First-principles data

polar orthorhombic (Pca21) ZrO₂ with Mg on 3.12% of the cation sites and compensating vacancies on 1.56% of the O sites, (001)-oriented film at +2% biaxial strain, single Zr₃₁MgO₆₃ special quasirandom structure | r2SCAN+rVV10 | effective coordination number around Mg 5.1 | mean interatomic distance from Mg to its bonded neighbors 2.088 Å | effective coordination number around Zr 6.5 | mean interatomic distance from Zr to its bonded neighbors 2.152 Å | effective coordination number around O 3.3 | mean interatomic distance from O to its bonded neighbors 2.151 Å
cleavage of the NbO–OH bond in gas-phase NbO(OH) | CCSD(T)//ωB97X-D3(BJ) (remark: not checked against measurements; some of this molecule's thresholds have a large triples correction) | 0 K bond dissociation energy 4.67 eV
rutile-structured TiO₂ with 1 magnesium substituted for titanium and 1 missing oxygen atom per 8 formula units, pseudomorphic (110) film on MoO₂, lowest-energy arrangement identified, space group P1, parent rutile axes, a ≤ b | r2SCAN+rVV10 (remark: not checked against measurements; for one orientation of the dopants; the cell is polar, so this may be a frozen ferroelectric's response; undoped rutile TiO2 comes out much too soft; includes local shifts around the defects) | ionic polarization calculated from formal charges 12.6 μC/cm²
a-Ga₂O₃, O atom (of a hydroxyl; neighbours Ga at 1.89 Å (which has 4 O), Ga at 1.94 Å (5 O); H at 0.998 Å; 1.0 Å from the defect) at an O vacancy holding two H (charge +2; as one H on metal and a hydroxyl; the missing O was bonded to 3 Ga; nearest metals Ga at 1.8 Å, Ga at 1.9 Å, Ga at 2.2 Å, Ga at 2.8 Å and Ga at 2.9 Å) | r2SCAN (remark: not checked against measurements; a learned potential made the glass; without the cell's charged background, about 0.2 eV higher per unit of positive charge; with the core hole its sign may differ) | initial-state O 1s core-level binding energy shift relative to the O average in the defect-free film 0.68 eV | initial-state ΔBE(O 1s) vs. the same atom without the defect 0.53 eV